DFT results

- reduced-density amorphous InGaZnO4 (ρ = 5.24 g cm⁻³), O atom (bonded to 3 In; 3.37 Å from the defect) at interstitial H (charge -1; as a hydroxyl; nearest metals In at 2.5 Å, In at 2.7 Å, Zn at 2.8 Å, In at 2.8 Å and In at 3.1 Å): LAK on r²SCAN geometries (remark: such values missed their lab check; a learned potential made the glass; metals trap two of the electrons, and in HSE06 such forms are almost never as stable as charge +1; includes a lasting rearrangement of the glass) quadrupole coupling C_Q of ¹⁷O 4.11 MHz